With PBE+D3, we obtain for Cs3Cl2Br (P-6m2) a mean high-frequency relative permittivity of 2.433.
With PBEsol, we obtain for SrSnS2 (P21/c) (on the lattice of BaSnS2) a mean high-frequency relative permittivity of 8.068 and a zero-frequency electronic refractive index (directional average) of 2.840.
With PBEsol, we obtain for Rb4GaVF12 (P-3m1) (uniaxially strained by -3% along [0001]) (remark: doubtful) a mean high-frequency relative permittivity of 2.336.
Measurements on unstrained AlN (P63mc) find an electronic permittivity of 4.6. Measurements on unstrained AlN (wurtzite, P63mc) find a refractive index of 2.15 (300 K, infrared). Calculations on wurtzite AlN (cell parameters taken from GaN) with RPBE yield a mean high-frequency relative permittivity of 4.682, a zero-frequency electronic refractive index (directional average) of 2.164 and an optical birefringence (extraordinary minus ordinary) of 0.058.
Calculations on RbO3I (R3m) with LDA yield a mean high-frequency relative permittivity of 3.462, a zero-frequency electronic refractive index (directional average) of 1.861 and an optical birefringence (extraordinary minus ordinary) of -0.133.
With PBEsol, we obtain for MgZn3O4 (P3m1) (+2.4% biaxial strain in the (0001) plane) (remark: doubtful) a mean high-frequency relative permittivity of 4.601 and a zero-frequency electronic refractive index (directional average) of 2.145.
Calculations on ZrGeO4 (Cmmm) with PBE yield a mean high-frequency relative permittivity of 4.864 and a zero-frequency electronic refractive index (directional average) of 2.205.
Calculations on chalcopyrite MgSiN2 (at 7.5 gigapascals) with PBEsol yield a mean high-frequency relative permittivity of 4.483.
Experimentally, AlP (F-43m) has an electronic permittivity of 7.5 (zinc-blende) and a refractive index of 2.97 (at the band-gap photon energy). With PBEsol, we obtain for zinc blende AlP (F-43m) a mean high-frequency relative permittivity of 8.335, a zero-frequency electronic refractive index (directional average) of 2.887 and an optical birefringence (extraordinary minus ordinary) of 0.000.
As measured, unstrained MgO (Fm-3m) has a refractive index of 1.74 (at 589 nm). As measured, unstrained MgO (NaCl type, Fm-3m) has an electronic permittivity of 2.95 (infrared reflectivity oscillator fit). With PBE, we obtain for MgO (Fm-3m) (+1.6% biaxial strain in the (111) plane) a mean high-frequency relative permittivity of 3.202, a zero-frequency electronic refractive index (directional average) of 1.789 and an optical birefringence (extraordinary minus ordinary) of -0.009.
Calculations on Mo2Se3Te (P3m1) (biaxially strained by +1.6% in the (0001) plane) with PBE+D3(BJ) (remark: doubtful) yield a mean high-frequency relative permittivity of 15.75 and a zero-frequency electronic refractive index (directional average) of 3.969.
With r²SCAN, we obtain for Ga5ScN6 (P3m1) a mean high-frequency relative permittivity of 5.777 and a zero-frequency electronic refractive index (directional average) of 2.404.
Calculations on BiSbSTe2 (R3m) (biaxially strained by -1% in the (0001) plane) with PBE+D3(BJ) (remark: doubtful) yield a mean high-frequency relative permittivity of 32.81 and a zero-frequency electronic refractive index (directional average) of 5.728.
Experiment gives CsCl (phase not stated) an electronic permittivity of 2.6 (from n squared). With PBE+D4, we obtain for CsCl (P63/mmc) a mean high-frequency relative permittivity of 2.141.
In the lab, unstrained H2CdO2 (P-3m1) shows a refractive index of 1.7 (at 589 nm, least principal value). Calculations on beta-H2CdO2 (ε_biax = -2.4% in the (0001) plane, all other strains zero) with PBEsol+D3(BJ) yield a mean high-frequency relative permittivity of 3.683, a zero-frequency electronic refractive index (directional average) of 1.919 and an optical birefringence (extraordinary minus ordinary) of -0.193.
With PBE, we obtain for Cs2YAgF6 (Fm-3m) (biaxially strained by +3% in the (110) plane) a mean high-frequency relative permittivity of 2.411 and a zero-frequency electronic refractive index (directional average) of 1.553.